{"compound": "Ac2OsSiAs", "space_group": "P4/nmm, no. 129", "method": "r²SCAN", "mass per unit volume [g/cc]": 8.89, "decomposition energy ΔEd (compound minus competing phases) [meV per atom]": 47, "crystal binding energy relative to isolated atoms [eV atom⁻¹]": 5.58, "DOS at the Fermi level [per eV per atom]": 0.66}
{"compound": "LaPdAs", "space_group": "P6_3/mmc, no. 194", "method": "PBEsol", "mass per unit volume [g/cc]": 8.19, "DOS at the Fermi level [per eV per atom]": 0.19}
{"compound": "Ti4Cd5N3", "space_group": "P-3m1", "method": "r²SCAN", "mass per unit volume [g/cc]": 7.45, "decomposition energy ΔEd (compound minus competing phases) [meV per atom]": 35, "crystal binding energy relative to isolated atoms [eV atom⁻¹]": 4.21, "DOS at the Fermi level [per eV per atom]": 0.50}
{"compound": "Ta2Ni3Si Laves phase", "method": "r²SCAN", "mass per unit volume [g/cc]": 12.21, "decomposition energy ΔEd (compound minus competing phases) [meV per atom]": 19, "crystal binding energy relative to isolated atoms [eV atom⁻¹]": 6.26, "DOS at the Fermi level [per eV per atom]": 0.58}
{"compound": "PaHg3", "space_group": "Fm-3m, no. 225", "method": "r²SCAN", "mass per unit volume [g/cc]": 14.53, "decomposition energy ΔEd (compound minus competing phases) [meV per atom]": 57, "crystal binding energy relative to isolated atoms [eV atom⁻¹]": 1.94, "DOS at the Fermi level [per eV per atom]": 0.88}
{"compound": "ThS", "space_group": "Fm-3m", "expt.": "density 9.56 g/cm³ (given as specific gravity), cohesive energy 6.55 eV per atom (heat of atomization)", "method": "r²SCAN+rVV10", "mass per unit volume [g/cc]": 9.45, "crystal binding energy relative to isolated atoms [eV atom⁻¹]": 6.79, "DOS at the Fermi level [per eV per atom]": 0.62}
{"compound": "TlBaBiF6", "space_group": "Cmcm, no. 63", "method": "r²SCAN", "mass per unit volume [g/cc]": 6.69, "decomposition energy ΔEd (compound minus competing phases) [meV per atom]": 49, "crystal binding energy relative to isolated atoms [eV atom⁻¹]": 4.26}
{"compound": "CsCu4TeSe2", "space_group": "P4/nmm", "method": "r²SCAN", "mass per unit volume [g/cc]": 6.51, "crystal binding energy relative to isolated atoms [eV atom⁻¹]": 3.36, "DOS at the Fermi level [per eV per atom]": 0.506}
{"compound": "PbMnO3", "space_group": "Pm-3m, no. 221", "method": "r²SCAN+U", "mass per unit volume [g/cc]": 9.01, "DOS at the Fermi level [per eV per atom]": 0.335}
{"compound": "LaRh6Si4", "space_group": "P-6m2, no. 187", "method": "r²SCAN", "mass per unit volume [g/cc]": 8.88, "decomposition energy ΔEd (compound minus competing phases) [meV per atom]": -26, "crystal binding energy relative to isolated atoms [eV atom⁻¹]": 6.03, "DOS at the Fermi level [per eV per atom]": 0.34}
{"compound": "TaSe2Br2", "space_group": "P-1, no. 2", "method": "r²SCAN+rVV10", "mass per unit volume [g/cc]": 6.38, "decomposition energy ΔEd (compound minus competing phases) [meV per atom]": 45, "crystal binding energy relative to isolated atoms [eV atom⁻¹]": 4.17}
{"compound": "CoIrCl6", "space_group": "C2/c", "method": "r²SCAN+rVV10", "mass per unit volume [g/cc]": 4.60, "decomposition energy ΔEd (compound minus competing phases) [meV per atom]": -1, "crystal binding energy relative to isolated atoms [eV atom⁻¹]": 3.42}
{"compound": "NaHf4IrBi2", "space_group": "I4/mcm, no. 140", "method": "r²SCAN", "mass per unit volume [g/cc]": 12.64, "crystal binding energy relative to isolated atoms [eV atom⁻¹]": 5.17, "DOS at the Fermi level [per eV per atom]": 0.75}
{"compound": "NaCl-type CsBr", "expt.": "CsBr (CsCl type, Pm-3m): density 4.44 g/cm³ (293 K); CsBr (Pm-3m): cohesive energy 591 kJ/mol (heats of formation)", "method": "r²SCAN+rVV10", "mass per unit volume [g/cc]": 3.75, "decomposition energy ΔEd (compound minus competing phases) [meV per atom]": 42, "crystal binding energy relative to isolated atoms [eV atom⁻¹]": 3.15}
{"compound": "Ba2MnTeO6", "space_group": "Fm-3m", "method": "r²SCAN+U", "mass per unit volume [g/cc]": 6.59, "decomposition energy ΔEd (compound minus competing phases) [meV per atom]": -52}
{"compound": "La2Co8B8H", "space_group": "P-1", "system": "no spin", "method": "r²SCAN", "mass per unit volume [g/cc]": 7.25, "crystal binding energy relative to isolated atoms [eV atom⁻¹]": 5.44, "DOS at the Fermi level [per eV per atom]": 0.477}